Calculated properties

crystal, space group, functional, remark, Nb₂O₅–V₂O₅ mixing energy (C2/m endmembers as reference) [meV/atom]
NbVO5, P-1, DFT (PBEsol), doubtful: it relaxed to a cell whose proportions differ from the given one's by over 8%, 24.04